Task: estimate the HSE06 result for Hf2TiRu3Fe3Ge3 (Imm2) (remark: doubtful).
Answer: electron band mass 1.41 m₀

Q: What does r2SCAN give for BiBeLi (#186)?
A: The average volume per atom is 18 Å³/atom.

Q: What does HSE06 give for WZrSi (#46) (remark: doubtful: it includes the strain energy of another functional's geometry)?
A: The E_form is -0.4 eV atom⁻¹.

Q: What does r2SCAN give for TaNbCo4Al6 (I4/mmm)?
A: The min. optical phonon freq. at Γ (imag. as negative) is 124.8 cm⁻¹.